Cu2ScAlCl8 [C2] | HLE16 | computed electronic band gap 2.47 eV
BVO₄ [I4̄, No. 82] | SCAN | computed electronic band gap 3.29 eV
MgY₂Ag [P4mm, No. 99] | AM05 | computed electronic band gap 0.00 eV
Y₂BiO₂ [I4/mmm, No. 139], (100) biaxial strain, ε = +1.2% | DFT (PBEsol) | computed electronic band gap 0.00 eV [experimental value: unstrained Y2BiO2 (I4/mmm): band gap 0 eV (a metal, no gap)]
Mg₂Zn₂S₃Te [R3m, No. 160], (0001) biaxial strain, ε = +1.5% | DFT (PBEsol) | computed electronic band gap 0.29 eV
Cd₂Mg₂SSe₃ [P3m1, No. 156] | hybrid DFT (HSE06) | computed electronic band gap 2.25 eV
La2YGe [P4/mmm] | hybrid DFT (HSE06) | computed electronic band gap 0.00 eV
AgScSe₂ [R3̄m, No. 166] | HSE03 | computed electronic band gap 1.70 eV
TiSiC2 [P-4m2] | evGW0@r2SCAN | computed electronic band gap 0.97 eV
RbGaBr₆ [P1, No. 1] | DFT-LDA | computed electronic band gap 2.11 eV
La₃LuNa₄O₄ [I4mm, No. 107] | DFT (r2SCAN) | computed electronic band gap 0.00 eV
Cs₂LaLuS₄ [P3̄m1, No. 164] | HSE12 | computed electronic band gap 3.45 eV
MgHg₂Se₃ [P6₃mc, No. 186] | DFT (PBEsol) | computed electronic band gap 0.00 eV
Sc2GaAlN4 [P4/mmm], -1.2% biaxial strain in the (001) plane | hybrid DFT (HSE06) | computed electronic band gap 1.51 eV
Li₆S₂Se [I4/mmm, No. 139], (001) biaxial strain, ε = -1.5% | MN12-SX | computed electronic band gap 3.90 eV
In6Te5S [Cm] | DFT-LDA | computed electronic band gap 0.17 eV